| crystal | space group | functional | volume per atom [A^3/atom] |
|---|---|---|---|
| FeCo2NiB4 | Amm2 | PBEsol | 8 |